| compound | space group | case | method | remark | ²⁹Si Fermi contact term [MHz] | b(²⁹Si) (A∥ = a + 2b) [MHz] |
|---|---|---|---|---|---|---|
| 4H-silicon carbide | P6<sub>3</sub>mc | S–vacancy complex (SC–VSi), 4H polytype, charge 0, spin 1, on the hexagonal site of C and the hexagonal site of Si, about Cs symmetry, nucleus: Si with 4 C at 1.83 to 1.90 Å, 1.83 Å from the atom with the most spin, mean of 2 alike | r²SCAN on HSE06 geometries | the isotropic part lacks core polarization | 12.9 | -0.14 |
| diamond cubic silicon | Fd-3m | Mg at an interstitial site (Mg<sub>i</sub>), charge +1, spin 1/2, about Td symmetry, nucleus: Si with 4 Si at 2.36 Å, 7.09 Å from the atom with the most spin, mean of 4 alike | r²SCAN on HSE06 geometries | probably depends on the cell's size; sensitive to the k-mesh; rough, as it's sensitive to the k-mesh; the isotropic part lacks core polarization | -9.00 | -0.10 |